Compound	Space group	Case	Functional	Average DOS within approximately ±0.4 eV of the Fermi level [states/eV per atom]
TiTaC2	Pmmn, #59	substitutional vanadium on the Ti site, substituted fraction x = 1/8	r²SCAN	0.293
Li2Mg	Cmcm, #63	neutral Mg vacancy (V_{Mg}), cell size N_atoms = 36	rSCAN	0.460
Pd5CdSe	P4/mmm, #123	substitutional Pt on the Pd site (Pt_{Pd}) (11-fold site), 20% Pt-doped	r²SCAN	0.329
C49-titanium disilicide	-	substitutional Ga on the Si site (Ga_{Si}) (12-fold site), 5% Ga-doped	PBEsol	0.276